optB88-vdW predicts that the (100) surface of GaAlSb2 (Pca21) (15.0 Å film) has an ionization energy of 4.5 eV. GGA-PBEsol gives the neutral H interstitial (H_i) in tetragonal vanadium niobium molybdenum oxide VNbMo2O10 (P4mm) (28-atom supercell) a density of states within about 0.4 eV of the Fermi level of 0.209 states/eV per atom, a spin polarisation near the Fermi level of -1.16 %, a net spin moment of the cell of 1.229 μB and a largest spin moment on one atom of 0.503 μB.